DFT results

ZnS (zinc monosulfide) (F-43m), slip by 1/2[1-10] on the (111) plane, shuffle set, n = 10×10²⁰ cm⁻³ by r²SCAN => slip vector magnitude 3.812 Å
V2AlC (vanadium aluminium carbide) (P63/mmc), slip by 1/3[11-20] on the (0001) plane, glide plane in the 2.16 Å interlayer gap by r²SCAN => slip vector magnitude 2.886 Å